Calculations on the (11-20) BaPbH6 surface (R-3m) (3.6 Å slab) with PBE+D3(BJ) yield an electron affinity of 3.5 eV.
Calculations on the (111) NaTl-type LiCd surface (Fd-3m) (15.3 Å slab) with LDA (VWN) (remark: doubtful: it includes the strain energy of another functional's geometry) yield a surface energy of 1.3 J/m².
With rVV10, we obtain for Ti2CTe2 (I4/mmm) a density of states within about 0.2 eV of the Fermi level of 0.926 states/eV per atom.
With r²SCAN, we obtain for Ge_Pt⁰ (site 3 of 5) in Pt7PdGeSi7 (Pm) (supercell of 32 atoms) a density of states within about 0.4 eV of the Fermi level of 0.269 states/eV per atom.